Computed values

With PBEsol on HSE06 geometries, we obtain for a Ca substitutional on Ga in gallium(III) nitride (charge +1, spin 1, about Cs symmetry, nucleus: Ca with 4 N at 2.19 to 2.26 Å, part of the defect, 2.26 Å from the atom with the most spin) (remark: the sign means little, as η is near 1) a quadrupole coupling constant e²qQ/h of ⁴³Ca of -1.95 MHz.